{"compound": "bare hexagonal La2O3(0001)", "system": "ordered monolayer of the alcohol C10H5F17O (R-OH → RO* + H*, R = 1H,1H,2H,2H-perfluorodecyl, H* on a surface anion)", "method": "r2SCAN+rVV10 on rev-vdW-DF2 geometries", "remark": "not checked against measurements; a small difference, which magnifies errors; at one density or more, includes a rearrangement of the surface", "reaction energy per added molecule (on going from 2.49 to 2.99 per nm², negative if favourable) [eV]": -3.2, "reaction energy per added molecule (on going from 2.99 to 3.74 per nm², negative if favourable) [eV]": -2.4}